Task: estimate the DFT (PBEsol) result for Heusler InPd₂Sc [Fm3̄m, no. 225] (remark: without LO-TO splitting).
Answer: maximum zone-center phonon frequency (no LO-TO splitting) 215 cm-1

Task: estimate the PET-OMAD-S (machine-learned potential) result for Heusler LuCu2In [Fm-3m] (remark: without LO-TO splitting).
Answer: maximum zone-center phonon frequency (no LO-TO splitting) 153 cm-1

Task: estimate the optB88-vdW result for L10 ZnPt [P4/mmm, no. 123] (at 7.5 GPa) (remark: without LO-TO splitting).
Answer: maximum zone-center phonon frequency (no LO-TO splitting) 210 cm-1

Task: estimate the DFT (PBEsol) result for sodium nitrite (NaNO₂) [Imm2, no. 44] (+0.5% equibiaxial strain in (010)) (remark: without LO-TO splitting).
Answer: maximum zone-center phonon frequency (no LO-TO splitting) 1342 cm-1
Measurements on unstrained NaNO2 (ferroelectric, Imm2) find a highest zone-centre phonon of 1320 cm⁻¹ (298 K, nu1 internal mode, A1; only TO frequencies listed).

Q: What does PET-OMAD-S (machine-learned potential) give for SnPbBeSe₃ [P3m1, no. 156] (remark: without LO-TO splitting)?
A: The maximum zone-center phonon frequency (no LO-TO splitting) is 446 cm-1.

Task: estimate the PET-OMat-S (machine-learned potential) result for TaRhRu2 [P4/mmm] (remark: without LO-TO splitting).
Answer: maximum zone-center phonon frequency (no LO-TO splitting) 205 cm-1

Task: estimate the DFT (r2SCAN) result for Cu3Au-type Ir₃Hf (-1.2% equibiaxial strain in (001)) (remark: without LO-TO splitting).
Answer: maximum zone-center phonon frequency (no LO-TO splitting) 182 cm-1

Task: estimate the PET-MAD-S 1.6 (machine-learned potential) result for MoVC2 [R-3m] (remark: without LO-TO splitting).
Answer: maximum zone-center phonon frequency (no LO-TO splitting) 680 cm-1

Task: estimate the DFT (PBEsol) result for cobalt aluminide (CoAl) [Pm3̄m, no. 221] (at the lattice parameters of IrAl) (remark: without LO-TO splitting).
Answer: maximum zone-center phonon frequency (no LO-TO splitting) 239 cm-1

Q: What does EAM (force field) give for B2 AgMg (+4.5% equibiaxial strain in (001)) (remark: without LO-TO splitting)?
A: The maximum zone-center phonon frequency (no LO-TO splitting) is 239 cm-1.

Q: What does MACE-MPA-0 (machine-learned potential) give for Mo₃WN₄ [P6̄m2, no. 187] (remark: without LO-TO splitting)?
A: The maximum zone-center phonon frequency (no LO-TO splitting) is 621 cm-1.

Q: What does DFT (r2SCAN) give for titanium nitride (TiN) (remark: without LO-TO splitting)?
A: The maximum zone-center phonon frequency (no LO-TO splitting) is 523 cm-1.